First-principles data

1. R8 Ge (R$\bar{3}$), V$_{Ge}^{0}$ center (site 1 of 2), 32-atom supercell: rev-vdW-DF2 density of states within about 0.4 eV of the Fermi level 0.254 states/eV per atom